Simulation summary

DD-r2SCAN run on IGZO (space group P2/m, monoclinic), Os-on-Ga substitution, ordered-cation model, N↑ − N↓ equivalent to 2 μB at q = +1 and 3 μB at q = 0 (remark: a lower electronic state was found; such barriers missed their lab check, and real ones can be far lower) finished: classical electron capture barrier at charge +1 from the configuration coordinate diagram = 0.04 eV, Marcus activation energy for electron capture by the defect in charge state +1 = 0.03 eV, classical hole-capture energy barrier from the crossing of the configuration-coordinate curves, initial charge 0 = 1.16 eV, Marcus activation energy for hole capture by the defect in charge state 0 = 0.76 eV
HISS run on diamond-cubic germanium, substitutional O impurity, M_tot = 1 μ_B at q = -1, M_tot = 0 μ_B at q = -2 (remark: it has rearranged away from the named sites; from an extrapolated curve; such barriers missed their lab check, and real ones can be far lower) finished: classical hole-capture energy barrier from the crossing of the configuration-coordinate curves, initial charge -2 = 0.77 eV
r2SCAN run on monoclinic ZrO2 (space group P21/c), S on O's site, on the O site with 3 Zr neighbours at a mean 2.09 Å, net spin 1 μB at charge +1 and 0 μB at charge 0 (remark: it has rearranged away from the named sites; one charge is never the lowest (negative U); such barriers missed their lab check, and real ones can be far lower) finished: classical electron capture barrier at charge +1 from the configuration coordinate diagram = 0.74 eV, Marcus activation energy for electron capture by the defect in charge state +1 = 1.19 eV
HISS run on diamond cubic Si (space group Fd-3m), As on Si's site next to C on Si's site, net spin 0 μB at charge +1 and 1 μB at charge 0 (remark: the pair isn't bound at some charges; from an extrapolated curve; such barriers missed their lab check, and real ones can be far lower) finished: classical electron capture barrier at charge +1 from the configuration coordinate diagram = 0.00 eV, Marcus activation energy for electron capture by the defect in charge state +1 = 0.00 eV, Marcus activation energy for hole capture by the defect in charge state 0 = 0.00 eV
HISS run on rutile (titania), Ag-on-Ti substitution, M_tot = 1 μ_B at q = -2, M_tot = 0 μ_B at q = -3 (remark: depends on the cell's size; the host also self-traps holes; from an extrapolated curve; such barriers missed their lab check, and real ones can be far lower) finished: classical hole-capture energy barrier from the crossing of the configuration-coordinate curves, initial charge -3 = 1.04 eV
DD-r2SCAN run on hexagonal gallium(III) nitride, B-on-Ga substitution next to a vacant Ga site, M_tot = 1 μ_B at q = -2, M_tot = 0 μ_B at q = -3 (remark: from an extrapolated curve; such barriers missed their lab check, and real ones can be far lower) finished: classical hole-capture energy barrier from the crossing of the configuration-coordinate curves, initial charge -3 = 1.70 eV
HSE06 run on α-aluminium oxide, Os-on-Al substitution, M_tot = 3 μ_B at q = +2, M_tot = 2 μ_B at q = +1 (remark: such barriers missed their lab check, and real ones can be far lower) finished: classical hole-capture energy barrier from the crossing of the configuration-coordinate curves, initial charge +1 = 0.37 eV, Marcus activation energy for hole capture by the defect in charge state +1 = 0.35 eV
HISS run on wurtzite AlN (space group P63mc), C on N's site, net spin 1 μB at charge 0 and 0 μB at charge -1 (remark: this level is far from its measurements; from an extrapolated curve; such barriers missed their lab check, and real ones can be far lower) finished: classical hole-capture energy barrier from the crossing of the configuration-coordinate curves, initial charge -1 = 0.59 eV